Calculations on ZnGa2SiN4 in I-42m with r²SCAN yield a bulk modulus K of 207 GPa. Calculations on Ba12CoHf10TaO36 in R3m with HSE06 yield a theoretical min. direct gap of 4.49 eV and a theoretical band gap with SOC of 4.41 eV.